Computed values

## BiGaNi₂Hf₂(010) surface in No. 122, 8.5 Å film
r2SCAN results
electron affinity: 4.00 eV

## Ti4Co7Ge6 in Im-3m, Hf substituting for Ti, 1 in 8
PBEsol results
substitution energy: -0.23 eV